Crystal	Space group	Functional	Result
HfAsS	Immm	r2SCAN meta-GGA	(ρλ)_max (worst transport axis) 231 ×10⁻¹⁶ Ω m²
Ru2NbMg	P4/mmm	r2SCAN meta-GGA	ħω_p (intraband, unscreened) 5.61 eV; smallest principal Drude plasma energy ħω_p 5.06 eV; energy of the lowest plasmon mode 15.23 eV; solar absorptance of an opaque sample 42 %; daylight transmittance of a 10 nm film 11 %; width of the hyperbolic region 0.00 eV
Sn4AgRh	I4/mcm	r2SCAN meta-GGA	imaginary dielectric function ε_2 (interband only) at 3 eV 20; imaginary dielectric function ε_2 (interband only) at 5 eV 7.5
Zn2Nb4C	Fd-3m	r2SCAN meta-GGA	N_4d(E_F) of Nb in states/(eV·Nb atom) 0.73; N_3d(E_F) of Zn in states/(eV·Zn atom) 0.028; N_2p(E_F) of C in states/(eV·C atom) 0.12